hexagonal Sc5Si3 (space group P63/mcm), tin incorporated on the scandium sublattice (SnSc) (15-fold site), 1-in-20 replacement by r²SCAN+SOC (remark: doubtful: it includes the strain energy of another functional's geometry) → substitution energy E_sub 1.55 eV
hexagonal InAl2P2As (space group P63mc), germanium incorporated on the arsenic sublattice (GeAs), 1-in-8 replacement by DFT (r2SCAN) → substitution energy E_sub 1.38 eV
trigonal TiRhAs (space group P31m), manganese incorporated on the titanium sublattice (MnTi), 1-in-9 replacement by r²SCAN+rVV10 (remark: doubtful: it includes the strain energy of another functional's geometry) → substitution energy E_sub 1.39 eV
Ba2IrCu (space group R3m), Au substituting for Cu, 1 in 7 by r²SCAN+SOC (remark: doubtful: it includes the strain energy of another functional's geometry) → substitution energy E_sub -0.76 eV
Mn2FeTaO6 (space group R3), Ag substituting for Mn (site 1 of 2), 1 in 8 by DFT (r2SCAN) → substitution energy E_sub 3.54 eV
orthorhombic B4PAs2Sb (space group Pmm2), sulfur incorporated on the phosphorus sublattice (SP), 1-in-8 replacement by vdW-DF3-opt2 (remark: doubtful: it includes the strain energy of another functional's geometry) → substitution energy E_sub 1.73 eV
ZnAl2Se3Te (space group P1), Ag substituting for Zn, 1 in 5 by BLYP+D3(BJ) (remark: doubtful: it includes the strain energy of another functional's geometry) → substitution energy E_sub 1.83 eV
RhCo5Al6 (space group P4/mmm), Sn substituting for Al (site 1 of 3), 1 in 24 by DFT (r2SCAN) (remark: doubtful: the cells may be in different spin or electronic states, so their differences needn't come from the stated change) → substitution energy E_sub 1.23 eV
trigonal Ga5AlN3As3 (space group P3m1), zinc incorporated on the gallium sublattice (ZnGa) (site 5 of 5), 1-in-15 replacement by MACE-MPA-0 (machine-learned potential) → substitution energy E_sub 0.21 eV
tetragonal ZrTiFe2Ir2Al2 (space group P-4m2), ruthenium incorporated on the iron sublattice (RuFe), 1-in-8 replacement by DFT-PBEsol → substitution energy E_sub -0.59 eV
tetragonal Cd2Hg5Te7 (space group I-4m2), thallium incorporated on the mercury sublattice (TlHg) (site 1 of 3), 1-in-10 replacement by PET-MAD-S 1.6 (machine-learned potential) → substitution energy E_sub 0.13 eV
cubic Ni3Si (space group Pm-3m), platinum incorporated on the nickel sublattice (PtNi), 1-in-24 replacement by r²SCAN+rVV10 (remark: doubtful: it includes the strain energy of another functional's geometry) → substitution energy E_sub 0.16 eV
HfSn3S2Se6 (space group Pm), Cl substituting for S (next to 3 Sn), 1 in 8 by r²SCAN+D3(BJ) → substitution energy E_sub -0.84 eV
orthorhombic Sc4ZrNi2Bi (space group Fmmm), magnesium incorporated on the bismuth sublattice (MgBi), 1-in-4 replacement by hybrid DFT (HSE06) → substitution energy E_sub 2.23 eV
D024 TiPd3, platinum incorporated on the titanium sublattice (PtTi) (site 1 of 2), 1-in-12 replacement by DFT (r2SCAN) (remark: doubtful) → substitution energy E_sub 2.50 eV
TiAl2 (space group I41/amd), Pd substituting for Ti, 1 in 8 by DFT-PBEsol → substitution energy E_sub 0.09 eV
orthorhombic ScCuZrSe4 (space group Imma), titanium incorporated on the scandium sublattice (TiSc), 1-in-4 replacement by WC (remark: doubtful: it includes the strain energy of another functional's geometry) → substitution energy E_sub 1.46 eV
rhombohedral Mg2Pd3Si (space group R-3m), aluminum incorporated on the silicon sublattice (AlSi), 1-in-4 replacement by DFT (r2SCAN) → substitution energy E_sub 0.03 eV
tetragonal Co8PdS8 (space group I4/mmm), tin incorporated on the cobalt sublattice (SnCo), 1-in-16 replacement by hybrid DFT (HSE06) (remark: doubtful: the cell isn't fully relaxed) → substitution energy E_sub 1.83 eV
SrPtAs (space group I41md), K substituting for Sr, 1 in 10 by hybrid DFT (HSE06) (remark: doubtful: it includes the strain energy of another functional's geometry) → substitution energy E_sub 2.29 eV
rhombohedral LaIrAl2 (space group R3m), nickel incorporated on the aluminum sublattice (NiAl) (site 2 of 2), 1-in-16 replacement by DFT (r2SCAN) → substitution energy E_sub 0.59 eV
hexagonal ScAg3Zn2 (space group P63/mmc), tungsten incorporated on the scandium sublattice (WSc), 1-in-6 replacement by hybrid DFT (HSE06) → substitution energy E_sub 3.93 eV
monoclinic Pt2AgSe4 (space group P2/m), phosphorus incorporated on the selenium sublattice (PSe) (next to 1 Ag and 3 Pt), 1-in-16 replacement by DFT-PBEsol → substitution energy E_sub 0.34 eV
hexagonal TiNbCo6 (space group P-6m2), tungsten incorporated on the niobium sublattice (WNb), 1-in-6 replacement by r²SCAN+SOC (remark: doubtful: it includes the strain energy of another functional's geometry) → substitution energy E_sub 0.24 eV